Simulation summary

We ran r²SCAN on orthorhombic SmRhGe (samarium rhodium germanide) (space group Pnma, orthorhombic) and found that its bulk modulus is 118 GPa.
We ran r²SCAN on orthorhombic intermetallic ScNiZn₄ (space group Pmma, orthorhombic) and found that its bulk modulus is 102 GPa.
When niccolite (NiAs) is calculated with r²SCAN, the bulk modulus is 149 GPa.
When Co2Al5 (space group P63/mmc) is calculated with r²SCAN, the bulk modulus is 139 GPa.
When monoclinic SrTaF₇ (strontium tantalum fluoride) (space group P2₁/m, monoclinic) is calculated with r²SCAN, the bulk modulus is 59 GPa.
We ran r²SCAN on tetragonal intermetallic Ba₂Pd₃InGa₄ (space group P-4m2, tetragonal) and found that its bulk modulus is 69 GPa.
We ran r²SCAN on monoclinic Hf₂FeGe (hafnium iron germanide) (space group P2₁/m, monoclinic) and found that its bulk modulus is 138 GPa.
We ran r²SCAN on orthorhombic HfZr₂Sb₃ (hafnium zirconium antimonide) (space group Cmcm, orthorhombic) and found that its bulk modulus is 99 GPa.
When orthorhombic intermetallic MnPd₆Zn₅ (space group Cmmm, orthorhombic) is calculated with r²SCAN, the bulk modulus is 157 GPa.
When tetragonal Ta₃Ru₅B₂ (tantalum ruthenium boride) (space group P4/mbm, tetragonal) is calculated with r²SCAN, the bulk modulus is 305 GPa.
We ran r²SCAN on AlTa3(PO4)6 (space group R3) and found that its bulk modulus is 92 GPa.
When tetragonal Li₂Cu₂O(SO₄)₂ (space group P4₂, tetragonal) is calculated with r²SCAN, the bulk modulus is 41 GPa.
We ran r²SCAN on rhombohedral ordered Na₀.₅Li₂.₅Sn₂ (space group R3m, rhombohedral) and found that its bulk modulus is 28 GPa.
When rhombohedral Na₃Rh(NO₂)₆ (space group R-3m, rhombohedral) is calculated with r²SCAN, the bulk modulus is 37 GPa.
We ran r²SCAN on trigonal intermetallic Ba₆NiZn (space group P-31c, trigonal) and found that its bulk modulus is 11 GPa.
When Dy3Zn11 (space group Immm) is calculated with r²SCAN, the bulk modulus is 86 GPa.
We ran r2SCAN+rVV10 on tetragonal intermetallic BaCoSn (space group P4/nmm, tetragonal) and found that its bulk modulus is 37 GPa.
We ran r2SCAN+rVV10 on triclinic C₂₂H₃₂NiO₄P₂S₄ (space group P-1, triclinic) and found that its bulk modulus is 10 GPa.
When tetragonal intermetallic FePd₄Cu₄ (space group I4/mmm, tetragonal) is calculated with r²SCAN, the bulk modulus is 173 GPa.
When tetragonal LaMgAuSi₂ (lanthanum magnesium gold silicide) (space group I-4m2, tetragonal) is calculated with r²SCAN, the bulk modulus is 92 GPa.
When PdIrF6 (space group R-3) is calculated with r²SCAN, the bulk modulus is 39 GPa.
When Rb3SmP2S8 (space group P21) is calculated with r2SCAN+rVV10, the bulk modulus is 22 GPa.
We ran r²SCAN on orthorhombic V₂Si (vanadium silicide) (space group Pnma, orthorhombic) and found that its bulk modulus is 202 GPa.
We ran r²SCAN on ZrCu2As2 (space group P-3m1) and found that its bulk modulus is 119 GPa.
When hexagonal intermetallic YAuAl (space group P-62m, hexagonal) is calculated with r²SCAN, the bulk modulus is 101 GPa.
We ran r²SCAN on tetragonal TiNi₉Si₂ (titanium nickel silicide) (space group P4/mmm, tetragonal) and found that its bulk modulus is 231 GPa.
We ran r²SCAN on tetragonal intermetallic Sc₄NbRh₅ (space group P4/mmm, tetragonal) and found that its bulk modulus is 156 GPa.
We ran r²SCAN on monoclinic Cu₅Ge₂S₇ (space group C2, monoclinic) and found that its bulk modulus is 85 GPa.
When monoclinic NaSbF₄ (space group P2₁/c, monoclinic) is calculated with r2SCAN+rVV10, the bulk modulus is 21 GPa.
When tetragonal intermetallic SrPt₂Au₄ (space group I4/mmm, tetragonal) is calculated with r²SCAN, the bulk modulus is 137 GPa.
We ran r²SCAN on cubic intermetallic TiNiCuZn (space group F-43m, cubic) and found that its bulk modulus is 162 GPa.
When Ru2Sb2O7 (space group Fd-3m) is calculated with r²SCAN, the bulk modulus is 181 GPa.